{"compound": "Rb3Cd2ZnF9", "space_group": "P-3m1", "method": "r2SCAN meta-GGA", "theoretical band gap [eV]": 4.1}
{"compound": "tetragonal Co2PdPtGe2", "space_group": "P4mm, no. 99", "method": "r2SCAN meta-GGA", "theoretical band gap [eV]": 0.0}
{"compound": "BaB2Se4", "space_group": "Cccm", "method": "HSE06 hybrid DFT", "theoretical band gap [eV]": 2.5}
{"compound": "monoclinic C6H10CdN4O8S2", "space_group": "P21/c, no. 14", "method": "r2SCAN+rVV10", "theoretical band gap [eV]": 5.0}